Calculated properties

DFT-PBEsol gives a 2D slab of cadmium dibromide (+2% in-plane uniaxial strain perpendicular to the shortest lattice vector) a VBM depth below vacuum of 7.17 eV.